Compound  Symmetry  Case  Theory  Result
cubic HgBe₃Te₄  P-43m  -  r2SCAN+D3(BJ)  heat of formation -0.31 eV/atom
tetragonal Pt₄Ta  I4/m  -  HSE06 hybrid DFT  average DOS within approximately ±0.2 eV of the Fermi level 0.718 states/eV per atom
monoclinic SnAg₅  C2  -3% biaxial strain in the (100) plane  GGA-PBEsol  volume per atom 17.2 Å³/atom
trigonal Ga₂Cu₂ScCa  P-3m1  -  DFT-LDA  average DOS within approximately ±0.2 eV of the Fermi level 0.461 states/eV per atom